DFT-PBEsol gives Cd2 Mg1 Te5 Zn2 [Imm2, #44] (-1% isotropic strain within the (001) plane) an average electron effective mass of 0.09 m0.
DFT-PBE gives SnSi2O6 [C222] an average electron effective mass of 0.63 m0.
DFT-PBEsol gives Mg4PbSiO8 [F-43m] (+3% biaxial strain in the (111) plane) an average electron effective mass of 0.23 m0.
DFT-PBE gives Br2 K1 P1 Zr1 [P-6m2, #187] an average electron effective mass of 0.83 m0.
LAK predicts that Mg1 Na2 Se2 [Ibam, #72] (uniaxial ε_[001] = +2.4%, ε_⊥ = 0) has an average electron effective mass of 0.26 m0.
DFT-PBE predicts that Al2 Ga1 In1 O6 [R3, #146] has an average electron effective mass of 0.31 m0.
rev-vdW-DF2 gives F2 O2 W1 [Pmc2₁, #26] (-1% isotropic strain within the (100) plane) (remark: doubtful) an average electron effective mass of 0.68 m0.
DFT-PBEsol predicts that Ge1 O2 [C2/c, #15] ((001) biaxial strain, ε_∥ = +1%, ε_⊥ = 0) has an average electron effective mass of 0.47 m0.
DFT-r2SCAN gives O3 Si1 Zn1 [Ibam, #72] ([100] axis strained uniaxially by +1.5%) an average electron effective mass of 0.47 m0.
DFT (LDA) gives Hf1 O8 Zr3 [P4/mmm, #123] (under an applied pressure of 6 GPa) an average electron effective mass of 0.75 m0.
vdW-DF-cx gives As1 O8 P1 Pb3 [R3m, #160] an average electron effective mass of 0.59 m0.
DFT-PBEsol predicts that Cd1 Mg1 O6 Sn2 [R3, #146] (under an applied pressure of 10 GPa) has an average electron effective mass of 0.24 m0.